Calculations on GePbCSn (P3m1) with AM05 yield a ΔHf of 0.8 eV/atom.
With PBE, we obtain for InScS₃ (indium scandium sulfide) (P6₃/mmc, no. 194) (remark: without LO-TO splitting) an ω_max(Γ) of 394 cm⁻¹.
With PET-OMAD-S (machine-learned potential), we obtain for HgZn₃Te₄ (mercury zinc telluride) (P3m1, no. 156) a G_VRH of 18.46 GPa, an isotropic Young's modulus in the Voigt–Reuss–Hill (VRH) scheme of 48.80 GPa, an elastic tensor component C11 of 69.75 GPa, an elastic tensor component C12 of 36.39 GPa, an elastic tensor component C13 of 27.29 GPa and an elastic tensor component C33 of 90.31 GPa.
Calculations on Sr3PbF8 (Pm-3m) with BLYP yield an atomic volume of 18 Å^3/atom.
Calculations on a free-standing 2D crystal of VCl₃ (vanadium chloride) (-1.2% biaxial strain in its plane) with BLYP yield a total magnetic moment per atom of 0.5 μB/atom.
With PBEsol, we obtain for NbCo2Pt (P4/mmm) (+2% uniaxial strain along [110]) a total magnetic moment per atom of 0.2 μB/atom.
With PET-OMAD-S (machine-learned potential), we obtain for chalcopyrite CdSnP₂ (on the lattice of CdSnAs2) a K0 of 38 GPa.
With rev-vdW-DF2, we obtain for ZrNbN₂ (zirconium niobium nitride) (P4/mmm, no. 123) an atomic volume of 11 Å^3/atom.
With PBEsol, we obtain for ScInSi₂O₇ (C2, no. 5) (at 6 GPa) an orientationally averaged effective hole mass (harmonic average) of 2.123 m₀.
With PBE, we obtain for intermetallic MgAl (R3̄m, no. 166) (-2% uniaxial strain along [1-100]) a near-Fermi-level density of states (DOS, window half-width ≈ 0.2 eV) of 0.397 states/eV per atom, an average electron speed at the Fermi level of 12.35 10⁵ m/s, an E(ε) − E(0) of 1.685 meV atom⁻¹ and a uniaxial tensile stress (negative in compression) of -1.579 GPa.
With HSE06, we obtain for YScB₂S₆ (R3̄, no. 148) a calculated band gap Eg of 2.8 eV.
Calculations on h-BN (+1.5% uniaxial strain along [1-100]) with LDA yield an E(ε) − E(0) of 5.285 meV atom⁻¹ and a uniaxial tensile stress (negative in compression) of 13.09 GPa.
With PW91, we obtain for cubic Laves phase SrIr₂ (+2% biaxial strain in the (001) plane, other dimensions held) a near-Fermi-level density of states (DOS, window half-width ≈ 0.2 eV) of 1.166 states/eV per atom, an E(ε) − E(0) of 14.79 meV atom⁻¹ and an average in-plane stress (σxx + σyy)/2 (tensile > 0) of 5.694 GPa.
Calculations on SnMoS₄ (tin molybdenum sulfide) (P6̄m2, no. 187) with r2SCAN+D3(BJ) (remark: doubtful: the gap is so narrow that the bands may be inverted) yield an electron band mass of 0.56 m₀.
With PBE, we obtain for CuInHfTiO₆ (R3, no. 146) an atomic volume of 12 Å^3/atom.
Calculations on a free-standing 2D crystal of Ti₂SSe₃ (+0.75% uniaxial strain in its plane, at right angles to a shortest lattice vector) with LDA yield an E(ε) − E(0) of 0.174 meV atom⁻¹ and a uniaxial membrane stress (negative in compression) of 0.514 N/m.
With HSE06@PBE, we obtain for In₃Ga₅P₈ (indium gallium phosphide) (P3m1, no. 156) a calculated lowest direct bandgap of 1.339 eV.
With PBE, we obtain for K₂Te (potassium telluride) (Fm3̄m, no. 225) (remark: without LO-TO splitting) an ω_max(Γ) of 106 cm⁻¹.
With BLYP, we obtain for BaHfSi₃O₉ (P6̄c2, no. 188) a ΔHf of -3.1 eV/atom.
Calculations on CoNiGeSi (P4mm, no. 99) (on the lattice of PtNiGeSi) with PBE yield a total magnetic moment per atom of 0.1 μB/atom.
With WC, we obtain for CaMg14Nb (P-6m2) (+1.6% biaxial strain in the (0001) plane) a near-Fermi-level density of states (DOS, window half-width ≈ 0.4 eV) of 0.605 states/eV per atom.
Calculations on PbCuPF (P4/mmm, no. 123) with r2SCAN yield an atomic volume of 19 Å^3/atom.
With PBEsol, we obtain for Zr2InC MAX phase (P63/mmc) a near-Fermi-level density of states (DOS, window half-width ≈ 0.2 eV) of 0.284 states/eV per atom.
With PBEsol, we obtain for SrTiSi₂ (strontium titanium silicide) (Pmc2₁, no. 26) an atomic volume of 22 Å^3/atom.